The reaction O-SbCl2* + H2S → O-SbCl(SH)* + HCl (co-reactant's ligand exchange; following O-H* + SbCl3 → O-SbCl2* + HCl; the grafted Sb is bonded to one O of the surface) on α-cristobalite SiO2(101) with 4.9 single Si-OH groups per nm² (in-plane supercell area 1.63 nm²) was studied in transition-state theory on ωB97M-V//r2SCAN+rVV10 with a CCSD(T) cluster correction (remark: r2SCAN+rVV10 missed its lab check on barriers; a higher saddle may lie on the way), where its common logarithm of the barrier-crossing frequency per free site, in s⁻¹, from the gas at 1 Torr and 100 °C equals -5.6, its common logarithm of the barrier-crossing frequency per free site, in s⁻¹, from the gas at 1 Torr and 200 °C equals -4.1, its common logarithm of the barrier-crossing frequency per free site, in s⁻¹, from the gas at 1 Torr and 300 °C equals -3.1, its common logarithm of the barrier-crossing frequency per free site, in s⁻¹, from the gas at 1 Torr and 400 °C equals -2.4, its log10[k(100 °C)/s⁻¹], starting from the adsorbed state equals -1.1 and its log10[k(200 °C)/s⁻¹], starting from the adsorbed state equals 1.4.
Th substituting for Ir at the Σ9 (221)[1-10] symmetric tilt grain boundary in fcc Ir (uniaxial tensile strain along the GB normal at 0 K with fixed transverse dimensions, one thorium atom per 0.45 nm² of GB, bicrystal of 76 sites, 5.4 Å wide at its narrowest, 13 Å between GBs, strain measured from the undoped bicrystal's length) was studied in r2SCAN meta-GGA (remark: not fully relaxed), where its largest inscribed sphere radius at 21% strain, with atoms treated as points equals 3.4 angstrom and its largest shear offset between neighbouring atoms at 21% strain equals 3.3 angstrom.
Within r2SCAN meta-GGA, an O atom (bonded to 2 In, 1 Ga and 1 Zn; 3.21 Å from the defect) at an O vacancy (charge +2; the missing O was bonded to 2 In and 1 Zn; nearest metals Zn at 1.7 Å, In at 2.5 Å, In at 2.6 Å, In at 3.4 Å and In at 3.5 Å) in amorphous multicomponent oxide with In, Ga and Zn cations in a mole ratio of 10:1:1 (remark: not checked against measurements; a learned potential made the glass; without the cell's charged background, about 0.2 eV higher per unit of positive charge; with the core hole its sign may differ) is found to have an initial-state chemical shift of the O 1s binding energy from its mean in the defect-free film of -0.10 eV and an O 1s binding energy shift in the initial-state approximation, relative to the same atom without the defect of 0.17 eV.
The reaction Hf* + 4 F* + 4 SiBr4(g) → Hf vacancy + HfBr4(g) + 4 SiFBr3(g) at a top Hf atom (originally bonded to 6 F; already out on the surface, 6.3 Å from its lattice site) on fluorinated monoclinic HfO2(-111) surface at a F coverage of 18.3 nm⁻² (after surface restructuring, in a cell of 1.31 nm²) was studied in RPBE//r2SCAN+rVV10 (remark: r2SCAN+rVV10 missed its lab check on which materials etch; the surface has many rebuilt forms, and lower ones may exist; the surface is metastable, as it has a lower form), where its overall ΔE per removed atom equals 0.01 eV.
Within LAK on r2SCAN geometries, cubic SrTiO3 (Pm-3m) with Ce on 6.25% of the Sr sites (1.0×10²¹ cm⁻³) (periodic array of neutral dopants, at the undoped r2SCAN lattice, no spin-orbit coupling) (remark: not checked against measurements; forms that distort the whole host were lower) is found to have a relative band velocity at EF (doped/undoped, with the dopant-array band-folding correction) of 0.98, a spectral weight of the band crossing EF after unfolding of 99 %, a relative Ce weight in the band's Fermi-surface states of 0.6 % and a projected weight of the undoped band on the atom to be replaced, at the Fermi surface of 0.1 %.
Within r2SCAN ΔSCF, a Zn atom (neighbours O at 1.90, 1.94, 1.98 and 2.06 Å; nearest metal Ga at 2.74 Å; 2.34 Å from the defect) at interstitial H (charge +1; as a hydroxyl; nearest metals Zn at 2.3 Å, Zn at 2.4 Å, Zn at 2.5 Å, Ga at 2.6 Å and In at 2.9 Å) in amorphous InGaZnO4 generated with a cooling rate of 3 K/ps (remark: not checked against measurements; a learned potential made the glass; includes a lasting rearrangement of the glass; without the cell's charged background, about 0.2 eV higher per unit of positive charge) is found to have a core-electron binding energy shift ΔCEBE of Zn 2p from the Zn mean in the defect-free film of 0.39 eV.
Within r2SCAN-D4/SMD//B3LYP-D4, the aqueous PAA + HF oxidation of the Si–Ge bond of SiH(GeH3)2–GeH3, a SiGe cluster model (3 extra explicit H2O, preassociated etchant at 1 mol/L, concerted oxidation) (remark: this method missed its lab check) is found to have a reactant-complex free energy at 25 °C, referenced to the free reactants of 21.2 kJ mol⁻¹, a Gibbs free energy of activation from the separated reactants, Si–O and Ge–O forming, Si–Ge and O–O breaking, 2 H transferred, T = 25 °C of 78.7 kJ mol⁻¹ and a Gibbs energy ΔG of the post-reactive complex relative to the reactants at infinite separation (25 °C) of -379.8 kJ mol⁻¹.
Within r2SCAN+rVV10//rev-vdW-DF2, the reaction Al(EtCp)(CH3)* → Al(CH3)* + (EtCp)* on Al/Ru-terminated RuAl(110) (remark: this method puts whole depositions too far uphill; an adsorbate's ring lies on the surface, and has nearly left its metal; the slab's lower magnetic state isn't used) is found to have a reaction energy for separately adsorbed reactants and products of -0.54 eV.
The reaction CuCl2* + PMe3(g) → CuCl2(PMe3)* at a top Cu atom (originally bonded to 3 O) on bare (111) facet of CuO (1.39 nm² slab cell) was studied in RPBE//r2SCAN+rVV10 (remark: not checked against measurements; a state may be metastable; its electronic state is in doubt; r2SCAN+rVV10 distorts this crystal's cell), where its energy of reaction for ligand uptake equals -0.21 eV.
Within transition-state theory on RPBE with r2SCAN+rVV10's prefactor, a single S adatom on bare ZrN(100) (remark: the same calculation in r2SCAN+rVV10 missed its lab check on barriers; the program warned about an electronic state) is found to have a rate constant k_hop(25 °C) per path, easiest direction of 6.6e+10 s⁻¹ and a rate constant k_hop(100 °C) per path, easiest direction of 1.6e+11 s⁻¹.
Within PBEsol on HSE06 geometries, F on O's site next to Hf on Al's site in α-Al2O3 [R-3c] (charge +1, spin 1/2, about C1 symmetry, nucleus: Al with 6 O at 1.84 to 2.00 Å, 3.61 Å from the atom with the most spin) (remark: the isotropic part lacks core polarization) is found to have an isotropic component of the aluminum-27 hyperfine interaction of 24.2 MHz and an axial part b of the aluminum-27 hyperfine interaction (A∥ = A_iso + 2b) of 1.00 MHz.
Within HSE06 at r2SCAN's lattice, the (Si_In + H_i) complex in indium monophosphide (InP) (charge state 0, C_3v symmetry) is found to have a d(H–Si) at the defect (64-atom host supercell, 1 k-point) of 1.526 angstrom.
Within r2SCAN+rVV10, a lone Co adatom on the Ir-alloyed Al(111) surface, with Ir in 25% of top-layer sites (remark: not checked against measurements; the search for paths was incomplete; a lower site may have been missed; the adatom is metastable, as it's lower once it enters or rearranges the surface; a saddle lies slightly off the traced path; the added element's arrangement is assumed) is found to have an adatom–surface atom exchange barrier, Eex of 0.047 eV.
An ordered monolayer of the phosphonic acid C12H24F3O3P (R-PO(OH)2 → RPO3H* + H*, R = 12,12,12-trifluorododecyl, H* on a surface anion) on wurtzite ZnO, clean (10-10) surface (coverage 2.98 molecules nm⁻², 1 per surface cell) was studied in r2SCAN+rVV10 on rev-vdW-DF2 geometries (remark: this kind of calculation missed its lab check; such changes were mostly too negative), where its work function change upon coating (vacuum level shift, no band bending) equals 0.18 eV.
The point defect F_i in zirconium boride (ZrB2) [#191] (most favorable position, F surrounded by 3 Zr and 8 B atoms, with respect to F in gaseous F2) was studied in RPBE on rescaled r2SCAN geometries (remark: not checked against measurements), where its solution energy E_sol excluding zero-point energy equals 3.25 eV and its ZPE-corrected solution energy (ZPE from r2SCAN) equals 3.32 eV.
An O atom (bonded to 1 Ga and 2 Zn; 2.27 Å from the defect) at an O vacancy (charge +2; the missing O was bonded to 1 In and 3 Zn; nearest metals Zn at 2.2 Å, In at 2.2 Å, Zn at 2.3 Å, Zn at 2.3 Å and In at 2.8 Å) in amorphous multicomponent oxide with In, Ga and Zn cations in a mole ratio of 5:1:3 was studied in r2SCAN meta-GGA (remark: not checked against measurements; a learned potential made the glass; without the cell's charged background, about 0.2 eV higher per unit of positive charge; with the core hole its sign may differ), where its initial-state chemical shift of the O 1s binding energy from its mean in the defect-free film equals 0.28 eV and its O 1s binding energy shift in the initial-state approximation, relative to the same atom without the defect equals 0.46 eV.
Within r2SCAN+rVV10//rev-vdW-DF2, the reaction Si3H8* → SiH3SiHSiH3* + H* on Si-terminated CoSi2(111) precovered with 1.3 iPr-amd per nm² (1.49 nm² cell, iPr-amd: N,N'-diisopropylacetamidinate) (remark: the same calculation in rev-vdW-DF2 missed its lab check on clean surfaces' barriers; an adsorbed state may be short-lived) is found to have a reverse Ea relative to isolated adsorbed products of 1.75 eV.
Within RPBE//r2SCAN+rVV10, the removal of one surface atom as Mo(g) on S-adsorbed Mo(211) (θ = 1.0 S/nm², initially adsorbate-free surface) (0.97 nm² slab cell) (remark: not checked against measurements; an upper bound; its electronic state is in doubt; r2SCAN+rVV10's magnetism here may be an artefact) is found to have a minimum removal energy over the sites sampled, any ligands coming from the surface of 6.34 eV.
Within LAK on r2SCAN geometries, an O atom (bonded to 3 In and 1 Zn; 3.39 Å from the defect) at an O vacancy (charge 0; the missing O was bonded to 3 In; nearest metals In at 1.6 Å, In at 1.7 Å, In at 2.0 Å and In at 3.8 Å) in amorphous indium zinc oxide with an atomic In:Zn ratio of 5:1 (remark: such values missed their lab check; a learned potential made the glass; the sign means little, as η is near 1) is found to have a nuclear quadrupole coupling constant C_Q of ¹⁷O of 2.50 MHz.
Within r2SCAN on HSE06 geometries, the (Ca_Al + Zr_Al) complex in aluminium nitride (AlN) (charge -1, spin 1/2, about Cs symmetry, nucleus: N with 2 Al at 1.81 Å, 1 Zr at 2.09 Å and 1 Ca at 2.21 Å, 2.09 Å from the atom with the most spin) (remark: in a test radical the isotropic part was over 25% off the all-electron value) is found to have a ¹⁴N isotropic hyperfine coupling constant of 1.26 MHz and a ¹⁴N anisotropic hyperfine constant b (A∥ = a + 2b) of 1.73 MHz.
Within HSE06 at r2SCAN's lattice, the (Ga_As + H_i) complex in gallium monoarsenide (GaAs) (charge -1, Cs symmetry, local vibrational mode: the highest of 3, an asymmetric Ga-H-Ga stretch) (remark: the cell may be too small; rough, as the stretch pulls hard on its neighbours) is found to have a harmonic frequency calculated in the 64-atom host supercell with one k-point of 1812 cm⁻¹.
Within HISS, copper on the indium site with added hydrogen near the interface of a-HfO2 on a-In2O3 (depth in a-In2O3 = 3.2 Å, relative to interface 1) (remark: one site in one model; a metastable level in HSE06; includes a wider rearrangement of the stack; involves a charge at which the stack's own anions bond to each other; its depth differs with its charge; not checked against measurements) is found to have a (+3/+2) charge transition level above the VBM of amorphous In2O3 of 1.75 eV.
Within PBEsol on r2SCAN geometries, Sn substituted at the W position in non-crystalline W50Si20N30 (averaged over sites) (remark: not checked against measurements; a learned potential made the glass; the glass settled further at some sites) is found to have an E_f of the substitutional defect relative to bulk Sn and bulk W of 2.11 eV.
Within RPBE on rescaled r2SCAN geometries, the Mg_Ru-O_i pair in elemental ruthenium (Ru) [#194] (supercell of 96 sites, pair distance 3.11 Å, 2 shared host neighbours, O with 4 neighbouring Ru) (remark: not checked against measurements) is found to have a binding energy of the complex (positive if association is favoured) of 0.165 eV.
Within ωB97M-V//r2SCAN+rVV10, the reaction Sc* + 3 F* + 3 Ga(NMe2)3(g) → Sc vacancy + Sc(NMe2)3(g) + 3 GaF(NMe2)2(g) at a top Sc atom (originally bonded to 6 F) on ScF3(100) (6-fold coordinated site) (1.62 nm² slab cell) (remark: r2SCAN+rVV10 missed its lab check on which materials etch; includes a rearrangement of the surface; the vacancy's form may be peculiar to r2SCAN+rVV10) is found to have an overall ΔE per removed atom of 6.63 eV.
The reaction Ta-N + HCl → Ta-Cl + H-N of one molecule with one Ta-N bond in amorphous Ta3N5 network (one 1.94 Å bond screened for low product energy, nearest neighbours 5 N for the attacked Ta and 3 Ta for the leaving N, whose remaining bonds lie 100° and 102° from this one) was studied in r2SCAN+rVV10 (remark: this method missed its lab check on reaction energies; a learned potential made the glass; other bonds change too; the search is unsure in glasses with a metal; the molecule falls apart with no barrier; the attacked bond doesn't fully break), where its ΔrE relative to the infinitely separated molecule and glass, negative if exoergic equals -1.15 eV.
a 2-atom Sb cluster on Si(100)-(2×1), with one H on each dimer atom (unreacted with the surface) was studied in DFT (PBEsol) (remark: the same calculation in r2SCAN+rVV10 missed its lab check; rests on an intact structure that is metastable against reacting with the surface), where its heaped or upright minus flat-lying energy difference equals -0.04 eV.
gaseous SiH(NH2)3 (name: triaminosilane) was studied in G0W0@ωB97X-D3(BJ)//ωB97X-D3(BJ) (remark: not checked against measurements), where its IE of occupied level 10, numbered from the top with degenerate levels merged equals 26.3 eV and its IE of occupied level 11, numbered from the top with degenerate levels merged equals 27.1 eV.
Within harmonic transition-state theory on rev-vdW-DF2, the reaction TiO(CH3CH(CH3)O)3* → TiO(CH3CH(CH3)O)2* + CH3CH(CH3)O* on N/Ti-terminated TiN(100) (remark: this method missed its lab check on barriers) is found to have a log10 of the forward rate constant in s⁻¹ at 200 °C of -2.2, a log10 of the forward rate constant in s⁻¹ at 300 °C of 0.4, a log10 of the forward rate constant in s⁻¹ at 400 °C of 2.3 and a log10(k_rev/s⁻¹) at 300 °C, per site at unit coverages of 7.1.
Within rev-vdW-DF2, the band of the symmetric C-H stretch of CH3 bonded to Al (one mode per cell) at the reacting site before the step Cl* + AlMe2* → AlMe2Cl (earlier: AlMe2Cl monomer dissociates at its bond to Cl) on uncovered (111) face of rhodium (1.0 nm² per periodic cell) is found to have an average length of the bonds undergoing the stretching vibration of 1.102 angstrom.
Within DD-PBE0 on HSE06 geometries, the point defect Zn_Si in 3C-carborundum (3C polytype, charge +1, spin 3/2, about Td symmetry, nucleus: Zn with 4 C at 2.07 Å, part of the defect, 2.07 Å from the atom with the most spin) (remark: the isotropic part lacks core polarization) is found to have a ⁶⁷Zn isotropic hyperfine interaction A_iso of -40.4 MHz and a ⁶⁷Zn dipolar hyperfine coupling T (A∥ = a_iso + 2T) of 0.00 MHz.
The (Al_Si + Vac_O) complex in zircon-type hafnium(IV) silicate (charge 0, spin 1/2, about Cs symmetry, nucleus: Hf with 7 O at 2.06 to 2.21 Å, 3.05 Å from the atom with the most spin) was studied in HSE06 hybrid DFT, where its N↑ − N↓ in the atom's Voronoi cell equals 0.089 electrons, its s-orbital spin population in the atom's PAW sphere equals 0.001 electrons, its p-orbital spin population in the atom's PAW sphere equals 0.002 electrons and its Nd↑ − Nd↓ in the atom's PAW sphere equals 0.046 electrons.